DFT results

- BaF2 in P6_3/mmc, hexagonal: WC onset of strong absorption (10 per μm) 6.848 eV, reflectance at 589 nm 6.783 %, refractive index at 589 nm 1.704, extinction coefficient at 589 nm 0.000, refractive index at 193 nm 2.039, extinction coefficient at 193 nm 0.012; vs experiment: BaF2 (phase not stated): refractive index = 1.4741 (cubic)